[r2SCAN+rVV10] β-Si3N4(0001) with 6.0 NH2 and 6.0 NH per nm², surface N atom (bonded to 2 H and Si, and to B of the adsorbate; donating an H bond to N; level with the adsorbate-free surface's top heavy atom) beside intact adsorbed BH3, coverage 0.67 per nm²: N–H bond length = 1.02 Å, N–Si bond length = 1.80 Å, N–B bond length to the adsorbate = 1.63 Å, H-bond distance between its own H and the accepting N atom = 2.13 Å
[r2SCAN+rVV10] dried amorphous SiO2 surface with strained, exposed Si and a free OH density of 1.4 nm⁻², N atom (bonded to 2 H and C, and to Si of the surface) of intact adsorbed aniline, surface concentration Γ = 0.69 nm⁻² (remark: one small patch, and a learned potential made the glass; the surface is metastable, as it has a lower form): N–H bond length = 1.02 Å, N–C bond length = 1.47 Å, N–Si bond length to the surface = 1.92 Å, vertical distance above the highest heavy atom of the adsorbate-free surface = 0.2 Å